According to r2SCAN, FeCo4 (I4/m) has a formation enthalpy of -0.1 eV atom⁻¹.
At the r2SCAN level, K2SnTe3O12 (R-3m) shows a formation enthalpy of -1.4 eV atom⁻¹.
According to r2SCAN, tetragonal Mg1 Zn2 Zr1 (P4/mmm) has a formation enthalpy of -0.2 eV atom⁻¹.
According to r2SCAN, tetragonal Mg1 Rh3 V2 (P4/mmm) has a formation enthalpy of -0.5 eV atom⁻¹.